DFT results

[DFT-HSE06] NaBiTi2O6 (C2/c): elastic Debye temperature = 298.7 K
[DFT-r2SCAN] La₃CdO₄ (No. 221): elastic Debye temperature = 309.2 K
[DFT-PBEsol] BaSiOSe₂ (No. 19): elastic Debye temperature = 212.9 K
[DFT (LDA)] Re5Fe3 (Cmmm): elastic Debye temperature = 445.8 K
[vdW-DF3-opt2] Ba₂SrBr₆ (No. 189): elastic Debye temperature = 187.7 K
[MACE-MPA-0 (machine-learned potential)] ScCrO4 (Cmcm): elastic Debye temperature = 475.2 K
[HISS] Pt₂ZnSi₂ (No. 12): elastic Debye temperature = 352.1 K
[DFT-PBEsol] Sc₄GaN₅ (No. 119): elastic Debye temperature = 490.9 K
[DFT-PBEsol] Ti3Pt (Cmcm), on the lattice of Hf3Pt: elastic Debye temperature = 228.1 K
[DFT-r2SCAN] MoRu2Ni (P4/mmm): elastic Debye temperature = 516.4 K
[DFT-PBEsol] AlInCr₂O₈ (No. 164): elastic Debye temperature = 309.7 K
[DFT-r2SCAN] La4Au3Pb (Pmm2), on the lattice of La4Au3Ge: elastic Debye temperature = 138.3 K
[DFT-PBEsol] CdSc₂SnO₆ (No. 146): elastic Debye temperature = 485.1 K
[DFT (LDA)] La₃Rh₂CdGa₂ (No. 38): elastic Debye temperature = 185.7 K
[DFT-PBEsol] Rb3ClBr2 (P-3m1): elastic Debye temperature = 148.0 K
[DFT-PBEsol] Pd8SbP2 (C2/m): elastic Debye temperature = 269.3 K